LAK on r2SCAN geometries gives an O atom (bonded to 1 In and 2 Ga; 2.86 Å from the defect) at an O vacancy holding one H (charge -1; as H on metal; the missing O was bonded to 3 In and 1 Ga; nearest metals Zn at 1.4 Å, In at 1.8 Å, In at 2.3 Å, Ga at 3.0 Å and Ga at 3.5 Å) in amorphous InGaZnO4 with a low mass density of 5.53 g cm⁻³ (remark: such values missed their lab check; a learned potential made the glass; metals trap two of the electrons, and in HSE06 such forms are almost never as stable as charge +1; includes a lasting rearrangement of the glass) a C_Q (e²qQ/h) of ¹⁷O of 3.49 MHz. r2SCAN+rVV10 gives the reaction Al(CH3)3(g) → Al(CH3)2* + CH3* (dissociative adsorption; Al(CH3)2 goes to the As atom and CH3 to the Al atom) at two bonded surface atoms (bare Al and bare As) on clean (110) face of AlAs (slab model with a 1.36 nm² lateral cell) (remark: not checked against measurements) a binding energy before reaction (negative if bound) of -1.68 eV and a ΔE_rxn from the separated reactants to the product of -1.58 eV. transition-state theory with Eckart tunneling on CCSD(T)//ωB97X-D3(BJ) predicts that the ligand-exchange pathway from TaI5 + AlH3 to TaHI4 + AlH2I in the gas phase (remark: not checked against measurements; in ωB97M-V at 300 °C it's limited by collisions, so only an upper bound; overstated, as the saddle lies below the reactants; its basis overbinds saddles with such heavy atoms, so the barrier is probably too low) has a log10 k at 100 °C (high-pressure limit, k in cm³ molecule⁻¹ s⁻¹) of -9.4, a log10 k at 200 °C (high-pressure limit, k in cm³ molecule⁻¹ s⁻¹) of -9.3, a log10 k at 300 °C (high-pressure limit, k in cm³ molecule⁻¹ s⁻¹) of -9.3 and a log10 k at 400 °C (high-pressure limit, k in cm³ molecule⁻¹ s⁻¹) of -9.3. r2SCAN+rVV10 with HSE06 band edges predicts that Si_S in rhombohedral molybdenum disulphide (substitutional 3a site bonded to 3 Mo, mean bond length at the site 2.40 Å, atoms exchanged with the pure elemental phases) (remark: a lower state may be missing; not checked against measurements) has a formation energy ΔEf with the Fermi level at the center of the bandgap of 3.09 eV and a favored charge state for the Fermi level at the gap center of -1 e. transition-state theory on r2SCAN+rVV10 predicts that (2,4-dimethylpentadienyl)(ethylcyclopentadienyl)ruthenium adsorbed on a full inhibitor layer of (dimethylamino)trimethylsilane (bound by SiMe3(NMe2) + H* → SiC3H9* + C2H7N; 2.8 per nm²), less one molecule per cell, on a-SiO2 slab with 4.1 surface OH per nm² (supercell area 1.45 nm², p_gas = 10 Pa) (remark: not checked against measurements; one patch of a glass that a learned potential made; the slab has a lower form; with estimated vibrations) has a lg θeq for molecular adsorption at 250 °C, with no reactions considered of -8.4. ωB97M-V//r2SCAN+rVV10 predicts that NO adsorbed on H-terminated Si(111), with one H on each top Si atom (coverage 0.87 per nm², reacted: its N on 2 Si, inserted into a surface bond, and in the surface 1 Si-Si bond opened) (remark: not checked against measurements; other products may be lower) has a reaction energy for chemisorption from the gas, with reaction at the surface (negative = exothermic) of -0.30 eV. transition-state theory on ωB97M-V//r2SCAN+rVV10 gives (cyclopentadienyl)tris(dimethylamido)hafnium adsorbed on a full inhibitor layer of methanethiol (bound by MeSH + OH* → CH3S* + H2O; 3.3 per nm²) on a-HfO2 slab with 6.7 surface OH per nm² (1.19 nm² of surface per supercell) (remark: not checked against measurements; one patch of a glass that a learned potential made; with estimated vibrations) an Arrhenius Ea for molecular desorption at 250 °C of 1.05 eV, a log10 of the rate coefficient for molecular desorption in s⁻¹ at 150 °C of 6.5, a log10 of the rate coefficient for molecular desorption in s⁻¹ at 250 °C of 9.0 and a log10 of the rate coefficient for molecular desorption in s⁻¹ at 350 °C of 10.6. optB88-vdW//r2SCAN+rVV10 predicts that the reaction RuCp2 → C10H9Ru* + H* (by C-H scission, with the H going to the surface's N; RuCp2 = bis(cyclopentadienyl)ruthenium) at a full inhibitor layer of pyridine (bound by pyridine → C5H4N* + ½ H2; 4.5 per nm²) on clean TiN(100) (1.78 nm² of surface per supercell) (remark: not checked against measurements; from a constrained structure, not a true saddle) has a ΔE‡ relative to the separated reactants of 3.47 eV, a reaction barrier from the adsorbed state of 4.21 eV and a shift of the transition-state energy by the inhibitor, inhibited less uninhibited surface, each at its best site of 3.16 eV. ωB97X-D3(BJ) predicts that gaseous C2HF5 (name: pentafluoroethane) has a zero-point energy of 1.034 eV, a minimum harmonic frequency ω_min of 73 1/cm and a max. harmonic vib. freq. of 3124 1/cm. PBEsol ΔSCF on r2SCAN+rVV10 geometries predicts that a C atom (bonded to H, O and 2 C) of intact adsorbed AlMe2(OiPr) on Mo(110), with half a layer of O in threefold hollows (2×1) (coverage 0.89 per nm²) (remark: its lab check passed, but had no case like this; at best metastable, as a reacted form is lower) has an EB(C 1s) (EF = 0, calibrated to one experimental line) of 286.09 eV. harmonic transition-state theory on optB88-vdW//rev-vdW-DF2 predicts that H2_ads + Cl_ads -> HCl_ads + H_ads on Al3Sc(111) (mixed Al/Sc-terminated) (remark: the same calculation in rev-vdW-DF2 missed its lab check on barriers) has a log10 k_fwd (s⁻¹ per site, unit coverages) at 200 °C of -1.5, a log10 k_fwd (s⁻¹ per site, unit coverages) at 300 °C of 0.9, a log10 k_fwd (s⁻¹ per site, unit coverages) at 400 °C of 2.5 and a log10 of the backward rate constant in site⁻¹ s⁻¹ at 300 °C and unit coverages of 11.0. r2SCAN+rVV10//rev-vdW-DF2 predicts that the surface reaction CH2CHCH2* → CH2CHCH* + H* on the Ni-terminated δ-Ni2Si(100) surface (axes b < a < c) (remark: the same calculation in rev-vdW-DF2 missed its lab check) has a barrier height from the adsorbed reactant to the transition state of 0.92 eV. r2SCAN + T-matrix and Boltzmann transport predicts that S_O in bixbyite indium(III) oxide (charge state q = 0) (remark: this method missed its lab check) has a lattice thermal conductivity at room temperature for a defect concentration of 1 × 10¹⁷ cm⁻³ of 13.4 W m⁻¹ K⁻¹, a lattice thermal conductivity at room temperature for a defect concentration of 1 × 10¹⁸ cm⁻³ of 13.4 W m⁻¹ K⁻¹, a phonon thermal conductivity at room temperature and a defect density of 1 × 10¹⁹ cm⁻³ of 13.3 W m⁻¹ K⁻¹, a lattice contribution to the thermal conductivity at room temperature with 1 × 10²⁰ defects per cm³ of 12.1 W m⁻¹ K⁻¹ and a κph (T = 300 K, n_def = 1 × 10²¹ cm⁻³) of 8.32 W m⁻¹ K⁻¹. r2SCAN+rVV10 predicts that the etch step *RhBr + *Br → RhBr2(g) (the Rh is an adatom, and takes Br from the terrace) on Rh(111) with a terrace Br density of 4.0 per nm² (periodic surface cell, 0.99 nm² in area) (remark: not checked against measurements; r2SCAN+rVV10's magnetism here may be an artefact; the open-shell product is less sure) has a reaction energy of the product desorption step of 4.59 eV and a ΔE_des of the volatile product from its most stable adsorbed configuration located of 4.68 eV. r2SCAN on r2SCAN+rVV10 geometries gives a surface O atom (bonded to H and 2 Al; donating an H bond to O; 2.5 Å below the adsorbate-free surface's top heavy atom) beside intact adsorbed GaCl3 on amorphous Al2O3 surface with OH at an areal density of 7.2 nm⁻² (at a coverage of 0.90/nm²) (remark: one small patch, and a learned potential made the glass; the surface is metastable, as it has a lower form; a bond of the surface opens) a Bader charge on O in the ground state of -1.59 e and a q_Bader(O) with the core hole (hole charge included) of -0.93 e. optB88-vdW//rev-vdW-DF2 predicts that the reaction Ir(C2H4)(Cp)* → Ir(Cp)* + C2H4* on Ir(211) (remark: the same calculation in rev-vdW-DF2 missed its lab check) has a barrier height from the adsorbed reactant to the transition state of 0.36 eV.